Calculated properties

- In₂Ag₃SbSe₆ (#164): r²SCAN modulus of rigidity 21.1 GPa, modulus of elasticity in tension 57.0 GPa, Poisson ratio 0.35, mass per unit volume 6.94 g/cm^3, bulk modulus B 62.0 GPa, universal anisotropy 1.0